Simulation summary

We ran r2SCAN+rVV10 on the reaction C2H2(g) → C2H2* (addition to dangling bonds; one C atom bonds to each site) at the two atoms of one dimer (bare Ge and bare Ge) on otherwise H-covered Si(001)-2×1 (2.36 nm² cell) (remark: this method missed its lab check on barriers) and found that its forward reaction barrier from the adsorbed state is 0.22 eV, its ETS − E(separated reactants) is -0.30 eV and its ΔE‡_rev is 1.90 eV. We ran optB88-vdW//r2SCAN+rVV10 on the reaction SiMe3(NMe2) → SiMe3* + NMe2* (opening one of the surface's Si-O bonds; SiMe3(NMe2) = (dimethylamino)trimethylsilane) on alpha-cristobalite SiO₂(101) with 4.9 surface OCH₃ sites/nm² (1.63 nm² cell) (remark: r2SCAN+rVV10 missed its lab check on barriers; a lower path may exist; a lower, reacted state exists) and found that its transition-state energy relative to the adsorbed state is 3.19 eV. We ran HSE06-D3(BJ)//r2SCAN+rVV10 with a ωB97M-V cluster correction on the etch step (*Si)(*SiH)2SiH + NH3(g) → (*Si)(*SiH)SiH(NH2) + *SiH2 (NH3 breaking the Si-Si chain bond) on Si(110), with one H on each top Si atom (1.25 nm² cell) (remark: r2SCAN+rVV10 missed its lab check on barriers) and found that its ΔE‡ relative to the adsorbed reactants is 1.90 eV, its energy of the transition state with respect to the infinitely separated reactants is 1.73 eV, its backward activation energy Ea,b is 1.23 eV and its largest energy rise from any state to a later one on the reaction profile (overall barrier) is 1.90 eV. We ran RPBE//r2SCAN+rVV10 on the ligand transfer F* + Hhfac → hfac* + HF, which hands hfac to a top Hf atom (originally bonded to 5 F and 3 O) on m-HfO₂(1̄11) fluorinated to 18.3 F per nm² (1.31 nm² cell) (remark: r2SCAN+rVV10 missed its lab check on barriers; the barrier may be largely the molecule's release from another site; the starting site has a lower form; the surface is metastable, as it has a lower form) and found that its intrinsic barrier from the adsorbed state is 1.29 eV, its ETS − E_separated reactants is 2.02 eV and its reverse activation energy from an intermediate is 1.21 eV. When the reaction N-H* + Mo(NtBu)2(NMe2)2 → N-Mo(NtBu)(NHtBu)(NMe2)2* (Mo(NtBu)2(NMe2)2 = bis(tert-butylimido)bis(dimethylamido)molybdenum) on amorphous Si₃N₄, surface groups: 4.3 NH₂/nm² + 4.3 NH/nm² (2.33 nm² cell) is calculated with r2SCAN+rVV10 (remark: this method missed its lab check on barriers; a lower path may exist; its edge-sharing tetrahedra may be unusually reactive; one patch of a glass that a learned potential made; the slab has a lower form), the transition-state energy relative to the adsorbed state is 1.47 eV and the energy of the transition state with respect to the separated reactants is 0.36 eV. When the etch step *W + *Cl → WCl(g) (the W is an adatom, and takes Cl from the terrace) on W(110) at a terrace loading of 0.9 Cl/nm² (1.13 nm² cell) is calculated with rev-vdW-DF2//r2SCAN+rVV10 (remark: not checked against measurements; a higher saddle may lie on the way), the activation energy is 0.55 eV and the transition-state energy relative to the adsorbed products is 0.23 eV. We ran r2SCAN+rVV10 on the reaction Si-H + HF → Si-F + H2 of one molecule with one Si-H bond in amorphous H₁₂Si₁₀₈ (a-Si:H, 10 at.% H) (at the bond with the lowest transition state found) (remark: barely checked against measurements; a learned potential made the glass; probably about 0.2 eV too low, to judge by coupled cluster on molecules) and found that its barrier to reaction from the molecule's energetically most favourable state beside the bond is 1.32 eV.